Simulation summary

Compound; Space group; Functional; Result
CsLaSi2O6; P4/mmm, No. 123; rSCAN; conduction-band effective mass 0.27 mₑ
Ga3Al2N2P3; Cm, No. 8; PBEsol0; calculated minimum direct energy gap 1.492 eV